Computed values

With rev-vdW-DF2 with spin-orbit coupling, we obtain for a 6-layer stack of WSe2 in AbA BcB AbA BcB CaC BcB stacking (sites lettered from the bottom, anions in capitals) (remark: not checked against measurements) a ΔV (electrostatic potential averaged over atomic sites, layer 2 − layer 1, counted from the bottom) of -40.4 mV, a ΔV (electrostatic potential averaged over atomic sites, layer 3 − layer 2, counted from the bottom) of 49.5 mV, a ΔV (electrostatic potential averaged over atomic sites, layer 4 − layer 3, counted from the bottom) of -51.4 mV, a ΔV (electrostatic potential averaged over atomic sites, layer 5 − layer 4, counted from the bottom) of -51.1 mV and a ΔV (electrostatic potential averaged over atomic sites, layer 6 − layer 5, counted from the bottom) of 40.4 mV.